Crystal; System; Theory; Remark; Result
InGaZnO4 (amorphous, low density, 5.53 g/cm³); "In atom (bonded to 4 O; to 6 O without the defect; 2.31 Å from the defect) at an O vacancy holding one H (charge -1; as H on metal; the missing O was bonded to 3 In and 1 Ga; nearest metals Zn at 1.4 Å, In at 1.8 Å, In at 2.3 Å, Ga at 3.0 Å and Ga at 3.5 Å)"; HSE06 on r²SCAN geometries; "such values missed their lab check, which had only other elements; a learned potential made the glass; metals trap two of the electrons, and in HSE06 such forms are almost never as stable as charge +1; includes a lasting rearrangement of the glass"; indium-115 quadrupolar coupling C_Q -187 MHz
a C dangling bond (backed by three Si) with N in place of the C near the interface of SiO2 on the polar faces of 4H-SiC; 0.9 Å into the 4H-SiC from interface 2, the C face, (000-1), of 4H-SiC against SiO2; HSE06 hybrid DFT; "one site in one model; not checked against measurements"; passivation reaction energy (negative if exothermic) exchanging atoms with N2 molecules and graphite (Fermi level at mid-gap of 4H-SiC) -3.18 eV
GaN; Li at the Ga position, charge -1, spin 1/2, about C3v symmetry, nucleus: N with 3 Ga at 1.94 Å, with the most spin; DD-PBE0 on HSE06 geometries; -; "isotropic part of the nitrogen-14 hyperfine tensor 26.9 MHz; dipolar hyperfine coupling T of ¹⁴N (A∥ = A_iso + 2T) 35.1 MHz; e²Qq/h (¹⁴N) 4.00 MHz; N↑ − N↓ in the atom's Voronoi cell 0.751 electrons"
(0001)-oriented alpha-quartz SiO2 substrate with 9.7 geminal surface hydroxyls per nm²; ordered monolayer of the aminosilane C10H17NSi (O-H* + R-SiMe2(NMe2) → O-SiMe2R* + HNMe2, R = phenyl); optB88-vdW on rev-vdW-DF2 geometries; "not checked against measurements; a small difference, which magnifies errors"; ΔE per added molecule (1.95 → 2.44 molecules/nm², ΔE < 0 favorable) -0.7 eV